DFT results

formula	symmetry	case	method	remark	result
cristobalite-like germanium diselenide	I-42d	Cr_Ge	r²SCAN+rVV10	-	distance from the Cr atom to its nearest neighbour, Se (charge -2) 2.46 Å; displacement of the Cr atom from the lattice site (charge -2) 0.07 Å
gas-phase negative ion formation via e⁻ + SF3Br → SF3 + Br⁻	-	-	B2GP-PLYP-D3(BJ)//ωB97X-D3(BJ)	not checked against measurements	thermochemical threshold energy at 0 K -1.54 eV